Computed values

zinc-blende GaAs [F-43m], interstitial Li, charge +1 by DFT-PBEsol → interatomic separation r(Li-As) for the 4 As atoms closest to Li 2.51 Å, Li–As bond-stretching stiffness for each of the 4 As atoms closest to Li 2.0 eV/Å², interatomic separation r(Li-Ga) for the 6 Ga atoms closest to Li 2.89 Å, Li–Ga bond-stretching stiffness for each of the 6 Ga atoms closest to Li 0.9 eV/Å²